DFT results

Calculations on tBuCOOH adsorbed on diamond(100)-(2×1), with one H on each dimer atom (coverage 0.99 per nm², intact) with r²SCAN+rVV10 yield a shortest intermolecular-type (nonbonded) H···H distance, adsorbed species to surface of 2.20 Å. Calculations on SiMe3(OH) adsorbed on Si(111), with one H on each top Si atom (coverage 0.87 per nm², intact) with r²SCAN+rVV10 yield a shortest intermolecular-type (nonbonded) H···H distance, adsorbed species to surface of 2.07 Å and a largest adsorption-induced change in Si-C bond length of 0.011 Å. With r²SCAN+rVV10, we obtain for HCl adsorbed on Si0.5Ge0.5(100)-(2×1), with one H on each dimer atom (coverage 0.82 per nm², intact) (remark: one random arrangement of the alloy) a shortest intermolecular-type (nonbonded) H···H distance, adsorbed species to surface of 1.85 Å and a largest adsorption-induced change in Cl-H bond length of 0.012 Å. With r²SCAN+rVV10, we obtain for HNEt2 adsorbed on TiN(111), with a full layer of NH in the places of the next N (coverage 1.08 per nm², intact) (remark: an idealized termination) a shortest intermolecular-type (nonbonded) H···H distance, adsorbed species to surface of 2.03 Å. With r²SCAN+rVV10, we obtain for Zr(OtBu)4 adsorbed on hydroxylated α-Al2O3(0001), with 15.3 bridging OH per nm² (coverage 0.73 per nm², intact) a shortest intermolecular-type (nonbonded) H···H distance, adsorbed species to surface of 2.09 Å and a largest adsorption-induced change in Zr-O bond length of 0.015 Å.